DFT results

cubic double perovskite Ba2CaOsO6 by GGA-PBEsol → D(E) averaged from about 0.2 eV below to about 0.2 eV above E_F 0.529 states/eV per atom, DOS spin polarization near E_F 63.99 %, maximum atom-resolved spin moment 1.002 Bohr magnetons
GeSi3C6 (Cm), +1.2% biaxial strain in the (010) plane by PBE+D3 → D(E) averaged from about 0.2 eV below to about 0.2 eV above E_F 0.138 states/eV per atom
trigonal Ga3SbBi2 (P3m1, no. 156) by GGA-PBE (remark: doubtful) → D(E) averaged from about 0.2 eV below to about 0.2 eV above E_F 0.080 states/eV per atom
hexagonal BaAlGe (P-6m2, no. 187), (0001)-plane biaxial strain: +2.25% by PBE+D3(BJ) → D(E) averaged from about 0.2 eV below to about 0.2 eV above E_F 0.546 states/eV per atom, mean Fermi speed 4.645 10⁵ m/s, energy difference ΔE with respect to the unstrained lattice 9.918 meV atom⁻¹, direction-averaged in-plane stress σ_ip (positive for tension) 2.406 GPa
CrMoN2 (Pmm2) by GGA-PBEsol → D(E) averaged from about 0.2 eV below to about 0.2 eV above E_F 0.616 states/eV per atom
D022 VNi3 by LDA → D(E) averaged from about 0.2 eV below to about 0.2 eV above E_F 0.638 states/eV per atom, mean Fermi speed 2.829 10⁵ m/s
cubic Au3Cd (Pm-3m, no. 221) by AM05 → D(E) averaged from about 0.2 eV below to about 0.2 eV above E_F 0.309 states/eV per atom
triclinic AuO2F6 (P-1, no. 2), (001)-plane biaxial strain: +4.5%, cell clamped out of plane by rev-vdW-DF2 (remark: doubtful: the average over energy may be far from the value at the Fermi level itself, and can even change the other way) → D(E) averaged from about 0.2 eV below to about 0.2 eV above E_F 1.073 states/eV per atom